Simulation summary

formula & case & theory & remark & result \\
\hline
ZrCl & two-dimensional crystal, two layers, parallel, Cl over Zr & PBE+D2 & doubtful & density of states within about 0.2 eV of the Fermi energy 0.243 states/eV per atom \\
CdSiSeTe2 & two-dimensional crystal, two layers, turned 180°, Te over Te & DFT (LDA) & doubtful & density of states within about 0.2 eV of the Fermi energy 0.379 states/eV per atom \\
PtNiSe2 & two-dimensional crystal, two layers, parallel, Se over Ni & DFT (LDA) & - & density of states within about 0.2 eV of the Fermi energy 0.637 states/eV per atom \\
GeSb2Se4 & sheet, two layers, parallel, Se over a deeper Se & DFT (LDA) & - & density of states within about 0.2 eV of the Fermi energy 0.116 states/eV per atom \\
SnSeTe & two-dimensional crystal, two layers, parallel, Te over Se & LDA (VWN) & - & density of states within about 0.2 eV of the Fermi energy 0.439 states/eV per atom \\
VTe2 & two-dimensional crystal, two layers, parallel, Te over V & LDA (VWN) & - & density of states within about 0.2 eV of the Fermi energy 0.898 states/eV per atom; degree of spin polarisation around EF -2.34 %; maximum spin magnetic moment on a single atom 0.108 Bohr magnetons \\
InBiPBr & two-dimensional crystal, two layers, turned 180°, Bi over In & PBE+D3(BJ) & doubtful & density of states within about 0.2 eV of the Fermi energy 0.203 states/eV per atom \\
FeBr2 & two-dimensional crystal, two layers, parallel, Br over Br & rev-vdW-DF2 & - & density of states within about 0.2 eV of the Fermi energy 0.948 states/eV per atom; degree of spin polarisation around EF -100 %; maximum spin magnetic moment on a single atom 3.451 Bohr magnetons; adhesion energy between the two layers 0.163 J m⁻² \\